Simulation summary

titanium platinum germanide (TiPtGe2) (Pmn2_1, #31), (100) surface, 5.5-Å-thick slab by DFT (PBE) => average DOS within approximately ±0.2 eV of the Fermi level 0.643 states/eV per atom
L11 PtCu (R-3m, #166), (10-10) surface, 6.3-Å-thick slab by DFT (r2SCAN) => average DOS within approximately ±0.2 eV of the Fermi level 0.764 states/eV per atom
ε-Cu3Sn (Pmmn, #59), (100) surface, 8.5-Å-thick slab by DFT (PBEsol) => average DOS within approximately ±0.2 eV of the Fermi level 0.270 states/eV per atom
MnP-type NiSi (Pnma, #62), (001) surface, 5.5-Å-thick slab by DFT (PBE) => average DOS within approximately ±0.2 eV of the Fermi level 0.597 states/eV per atom
rutile-type RuO2, (100) surface, 4.5-Å-thick slab by AM05 => average DOS within approximately ±0.2 eV of the Fermi level 0.935 states/eV per atom
PtSTe (P3m1), (11-20) surface, 5.8 Å film by DFT (r2SCAN) (remark: doubtful) => average DOS within approximately ±0.2 eV of the Fermi level 0.310 states/eV per atom
MoSi2-type Zr2Pd (I4/mmm), (100) surface, 5.0 Å film by DFT (PBEsol) (remark: doubtful: the cell's symmetry or starting geometry may have kept it from a lower structure) => average DOS within approximately ±0.2 eV of the Fermi level 1.365 states/eV per atom
TiTaRe2 (Fm-3m) by DFT (r2SCAN) => average DOS within approximately ±0.2 eV of the Fermi level 0.507 states/eV per atom, average electron speed at the Fermi level 6.553 10⁵ m/s
TiGeSi (F222, #22), (110) surface, 8.4-Å-thick slab by DFT (LDA) => average DOS within approximately ±0.2 eV of the Fermi level 0.585 states/eV per atom
CuO (P42/mmc) by DFT (PBE) => average DOS within approximately ±0.2 eV of the Fermi level 0.566 states/eV per atom, average electron speed at the Fermi level 2.915 10⁵ m/s
cobalt nickel silicide (CoNiSi4) (I4_1/amd, #141), (110) surface, 3.8-Å-thick slab by DFT (PBEsol) => average DOS within approximately ±0.2 eV of the Fermi level 0.502 states/eV per atom
Hf5CN4 (I4/m), (110) surface, 5.1 Å film by DFT (PBE) => average DOS within approximately ±0.2 eV of the Fermi level 0.283 states/eV per atom